Compound, Symmetry, Case, Method, κ_L along a in a single 100 nm grain [W m⁻¹ K⁻¹], κ_L ∥ b (within one 100 nm grain) [W m⁻¹ K⁻¹], Grain-interior phonon thermal conductivity parallel to c at 100 nm grain size [W m⁻¹ K⁻¹]
manganese indium oxide (MnInO3), #185, for T = 300 K, r2SCAN+U, 3.6, 3.6, 4.7